Formula  System  Method  Remark  Average first-shell distance around sulfur [angstrom]  S off-centering distance [angstrom]  Mean bond distance between the atom to be replaced and its first neighbours in the perfect host crystal [angstrom]
GaSb (F-43m) with S on 1.56% of the Sb sites (2.7×10²⁰ cm⁻³)  periodic array of neutral dopants, at the undoped r2SCAN+rVV10 lattice, site symmetry -43m  r2SCAN  not checked against measurements  2.526  0.00  2.643